Compound	Case	Theory	Remark	Fermi contact hyperfine coupling a_iso of ¹⁷O [MHz]	Anisotropic part b of the ¹⁷O hyperfine interaction (A∥ = a_iso + 2b) [MHz]
alpha-quartz silicon dioxide	Na interstitial (Naᵢ), charge 0, spin 1/2, about C1 symmetry, nucleus: O with 2 Si at 1.60 to 1.76 Å and 1 Na at 2.42 Å, 1.76 Å from the atom with the most spin	r2SCAN on HSE06 geometries	this charge is never the stable one; in a test radical the isotropic part was over 25% off the all-electron value	-132	-18.6